DFT results

r²SCAN gives a Vac_Co^0 center (next to 4 Co, 4 Ru and 4 W) in TiWRu3Co3 in P4mm (32-atom cell, from the pure elements) an energy of formation of 2.06 eV. HSE06 predicts that a neutral Pd-on-Ag antisite in Pd6NiAg in P4/mmm (32-atom cell, from the pure elements) (remark: doubtful: it includes the strain energy of another functional's geometry) has an energy of formation of -0.08 eV.